Formula  System  Functional  H-C distance at the transition state (a bond that the reaction forms) [Å]  Si-O distance at the transition state (a bond that the reaction forms) [Å]  O-H distance at the transition state (a bond that the reaction breaks) [Å]  Si-C distance at the transition state (a bond that the reaction breaks) [Å]  Lower bound on the transition state's imaginary frequency [cm-1]
alpha-cristobalite SiO2 (101) surface, single silanol coverage 4.9 /nm²  reaction O-H* + SiMe3(NMe2) → O-SiMe2(NMe2)* + CH4 (first ligand exchange), cell cross-section 1.63 nm² parallel to the surface  r2SCAN+rVV10  1.17  2.66  1.61  2.31  164